Crystal, Symmetry, System, Functional, Remark, IP [eV], expt.
alpha-HGaO2, Pnma, "(010)-oriented surface, 7.4 Å film", GGA-PBEsol, -, 6.7, -
bismuth telluride (Bi2Te3), R-3m, "two-dimensional crystal, 1 layer", PBE+D3(BJ), -, 5.4, Bi2Te3 (R-3m): ionisation energy 5.3 eV (photoemission threshold)
hexagonal ZnS, -, "(10-10)-oriented surface, 6.5 Å film", GGA-PBE, -, 5.8, ZnS (phase not stated): ionisation energy 7.5 eV
wurtzite GaN, P63mc, "(10-10)-oriented surface, 8.4 Å film", GGA-PBE, -, 5.6, GaN (P63mc): ionisation energy 7.5 eV (p-type; sum of electron affinity and band gap)
PbSO3, P21/m, "(010) surface, 10.8 Å film", LAK, -, 6.4, -
magnesium zinc oxide (MgZnO2), P3m1, "(11-20)-oriented surface, 6.5 Å film", GGA-PBEsol, -, 5.8, -
In5PAs4, I-4, "(100)-oriented surface, 14.3 Å film", GGA-PBEsol, -, 4.5, -
antifluorite K2Se, Fm-3m, "(111) surface, 12.9 Å film", DFT-LDA, -, 3.6, -
4H-PbI2, -, "two-dimensional crystal, 2 layers", PBE+D3(BJ), -, 6.2, -
LiGaO2, I41/amd, "(001) surface, 10.7 Å film", GGA-PBEsol, -, 5.6, -
BCT-ZnO, -, "(110)-oriented surface, 17.6 Å film", r²SCAN, -, 6.0, "ZnO (P63mc): ionisation energy 7.3 eV (n-type, photoelectric emission)"
In2TeSe, P3m1, "two-dimensional crystal, 3 layers", r²SCAN+D3(BJ), doubtful, 5.6, -